Simulation summary

* a-InGaZnO₄ (low density, 4.75 g/cc), O atom (bonded to 2 Ga and 1 Zn at 1.80 to 2.06 Å), pristine, quenched model 3: r2SCAN meta-GGA (remark: such values missed their lab check; a learned potential made the glass; the sign means little, as η is near 1) ¹⁷O quadrupolar coupling constant C_Q -4.09 MHz, EFG asymmetry parameter η 0.94